Zr2LaCsO6 (Amm2) | PBE | average volume per atom 15 Å3/atom